DFT results

Compound; Symmetry; Theory; Remark; Result
W2TaB4; Immm; GGA-PBE; -; magnetic moment 0.00 μB per atom
Ni9ZnAs2; I4/mmm; r²SCAN; the magnetic order is undecided; magnetic moment 0.00 μB per atom
LaNa2SiO4F; I4/mcm; r²SCAN; -; volume 12.0 Å³ per atom
WAu2Se4; I-42m; HSE; -; calculated least direct gap 1.55 eV